DFT results

## AlH3(NMe3) adsorbed on hydroxylated α-Al2O3(0001), with 15.3 bridging OH per nm², molecular adsorption, coverage 0.73 nm⁻²
rev-vdW-DF2//r2SCAN+rVV10 results
remark: not checked against measurements
adsorption energy (negative if bound): -1.06 eV

## adsorbed CO layer on Sc/Si-terminated ScSi(010) (lattice constants c < a < b), in-plane cell area 1.16 nm²
rev-vdW-DF2 results
remark: the surface itself rearranges; at best metastable in rev-vdW-DF2; the program warned about an electronic state; may be far too high, as forms that rebuild the surface were set aside
work function (14.6 per nm²): 4.33 eV
mean Bader charge per adsorbate (14.6 per nm²): -1.14 e

## reaction NiCp2* → Ni(Cp)* + (Cp)* on Ni/Si-terminated NiSi(111) precovered with 1.9 (Cp) per nm², in-plane cell area 1.54 nm²
rev-vdW-DF2 results
remark: this method missed its lab check on clean surfaces' barriers; DFT didn't follow the whole path; the clean surface's value is doubtful
energy of the transition state less that on the clean surface, both relative to the gas: 0.40 eV

## amorphous 5:1:3 indium-gallium-zinc oxide, O atom (bonded to 3 In and 1 Zn; 3.23 Å from the defect) at an O vacancy (charge 0; the missing O was bonded to 4 In; nearest metals In at 1.7 Å, In at 1.9 Å, In at 2.1 Å, In at 2.6 Å and Zn at 3.2 Å)
LAK on r2SCAN geometries results
remark: such values missed their lab check; a learned potential made the glass; it may ionize in a larger cell
quadrupole coupling C_Q of ¹⁷O: 2.02 MHz

## amorphous Ga-Zn oxide (Ga:Zn = 5:1), Ga atom (bonded to 4 O; to 5 O without the defect; 3.09 Å from the defect) at interstitial H (charge -1; as a hydroxyl; nearest metals Ga at 2.6 Å, Zn at 2.7 Å, Ga at 3.1 Å, Ga at 3.2 Å and Ga at 3.3 Å)
r2SCAN results
remark: such values missed their lab check; a learned potential made the glass; metals trap two of the electrons, and in HSE06 such forms are almost never as stable as charge +1; includes a lasting rearrangement of the glass
quadrupole coupling C_Q of ⁷¹Ga: 18.4 MHz
field-gradient asymmetry η: 0.60

## rutile-phase TiO2 doped substitutionally with 1 Al in place of Ti and interstitially with 1 H per 8 formula units, lowest-energy configuration found, (101) film epitaxially strained to IrO2, space group P1, ideal rutile axes, single domain at 0 K and constant strain
LDA results
remark: the same calculation in r2SCAN+rVV10 missed its lab check; for one orientation of the dopants; undoped rutile TiO2 comes out much too soft
mean static permittivity: 108
static permittivity normal to the film: 121
static permittivity along a: 125
static permittivity along b: 79.8
static permittivity along c: 118

## stack of α-In2Se3 (fourfold side down), α-In2Se3 (fourfold side down) and α-In2Se3 (fourfold side up) (bottom to top) in AbBcA BaAcB AcBbA stacking, stacking sequence read from the bottom up, capital letters denote anions
r2SCAN+rVV10 results
remark: not checked against measurements; rough, as the gap is nearly or fully closed
mean electrostatic potential at layer 2's atoms minus layer 1's (from the bottom): -1128.0 mV
electron transfer upward from layer 1 to layer 2: -5.59 ×10¹² cm⁻²
mean electrostatic potential at layer 3's atoms minus layer 2's (from the bottom): 45.2 mV
electron transfer upward from layer 2 to layer 3: -1.14 ×10¹² cm⁻²

## bare Si0.5Ge0.5(100), with buckled dimers (p(2×2))
r2SCAN ΔSCF on r2SCAN+rVV10 geometries results
remark: one random arrangement of the alloy; a 3p hole stands in for the 3d one
core-level Ge 3d5/2 binding energy (interior line, about 4 Å deep, from the vacuum level, calibrated to one measured line): 33.92 eV